TiIr6Rh [Fm-3m] was studied in PBEsol, where its shear modulus (Hill average) equals 218.1 GPa, its Young's modulus (Hill average) equals 540.5 GPa, its elastic constant C11 equals 562.8 GPa, its elastic constant C12 equals 237.1 GPa, its elastic constant C44 equals 265.1 GPa and its Poisson's ratio (Hill average) equals 0.239.
rhombohedral In7As6Sb [R3m] was studied in PBEsol, where its shear modulus (Hill average) equals 24.58 GPa, its Young's modulus (Hill average) equals 63.90 GPa, its elastic constant C11 equals 90.47 GPa, its elastic constant C12 equals 37.46 GPa, its elastic constant C13 equals 31.22 GPa and its elastic constant C33 equals 97.83 GPa.
rhombohedral ZnCd6Se7 [R3m] was studied in PET-OMat-S (machine-learned potential), where its shear modulus (Hill average) equals 16.21 GPa, its Young's modulus (Hill average) equals 43.46 GPa, its elastic constant C11 equals 70.20 GPa, its elastic constant C12 equals 33.54 GPa, its elastic constant C13 equals 30.44 GPa and its elastic constant C33 equals 79.05 GPa.
hexagonal PbMnSc [P6_3/mmc] was studied in MACE-MPA-0 (machine-learned potential), where its shear modulus (Hill average) equals 36.92 GPa, its Young's modulus (Hill average) equals 95.61 GPa, its elastic constant C11 equals 147.3 GPa, its elastic constant C12 equals 83.93 GPa, its elastic constant C13 equals 40.89 GPa and its elastic constant C33 equals 101.6 GPa.
orthorhombic AgPt5 [Cmmm] was studied in EAM (force field), where its shear modulus (Hill average) equals 63.75 GPa, its Young's modulus (Hill average) equals 177.0 GPa, its Poisson's ratio (Hill average) equals 0.389, its longitudinal speed of sound in a polycrystal equals 4.191 km/s, its transverse speed of sound in a polycrystal equals 1.789 km/s and its elastic Debye temperature equals 243.8 K.
Within MACE-MPA-0 (machine-learned potential), rhombohedral InSr2KBr6 [R3] is found to have a shear modulus (Hill average) of 6.09 GPa, a Young's modulus (Hill average) of 16.40 GPa, an elastic constant C11 of 28.20 GPa, an elastic constant C12 of 16.77 GPa, an elastic constant C13 of 14.22 GPa and an elastic constant C33 of 18.42 GPa.
Within PBEsol, cubic IrTlCs2Cl6 [Fm-3m] is found to have a shear modulus (Hill average) of 10.02 GPa, a Young's modulus (Hill average) of 26.47 GPa, an elastic constant C11 of 54.19 GPa, an elastic constant C12 of 9.85 GPa and an elastic constant C44 of 5.50 GPa.
rhombohedral CaSrNI [R-3m] was studied in LDA, where its shear modulus (Hill average) equals 35.38 GPa, its Young's modulus (Hill average) equals 88.18 GPa, its elastic constant C11 equals 113.4 GPa, its elastic constant C12 equals 37.32 GPa and its elastic constant C13 equals 29.29 GPa.
Within PET-OMat-S (machine-learned potential), tetragonal SnRh6W [P4/mmm] is found to have a shear modulus (Hill average) of 112.0 GPa, a Young's modulus (Hill average) of 287.3 GPa, an elastic constant C11 of 344.0 GPa, an elastic constant C12 of 161.5 GPa, an elastic constant C13 of 163.4 GPa and an elastic constant C33 of 317.0 GPa.
Within PET-MAD-S 1.6 (machine-learned potential), rhombohedral Li2RbP [R-3m] is found to have a shear modulus (Hill average) of 15.48 GPa, a Young's modulus (Hill average) of 37.87 GPa, an elastic constant C11 of 77.26 GPa, an elastic constant C12 of 12.33 GPa, an elastic constant C13 of 0.98 GPa and an elastic constant C33 of 38.13 GPa.
Within PET-OMAD-S (machine-learned potential), orthorhombic AgCuRu2 [Pmmm] is found to have a shear modulus (Hill average) of 55.92 GPa, a Young's modulus (Hill average) of 153.2 GPa, a Poisson's ratio (Hill average) of 0.370, a longitudinal speed of sound in a polycrystal of 4.921 km/s, a transverse speed of sound in a polycrystal of 2.235 km/s and an elastic Debye temperature of 312.4 K.
Within GAM, triclinic KCsSb2SSe3 [P1] is found to have a shear modulus (Hill average) of 4.52 GPa, a Young's modulus (Hill average) of 11.68 GPa, a highest zone-centre vibration of the computed cell of 351.8 cm⁻¹, a Poisson's ratio (Hill average) of 0.292, a longitudinal speed of sound in a polycrystal of 2.093 km/s and a transverse speed of sound in a polycrystal of 1.135 km/s.